Computed values

* Zn2Sn2SiGeO10 (space group C2, monoclinic): LAK (remark: doubtful: it includes the strain energy of another functional's geometry) ZnSnGeO5–ZnSnSiO5 mixing energy (C2/c endmembers as reference) 5.428 meV per atom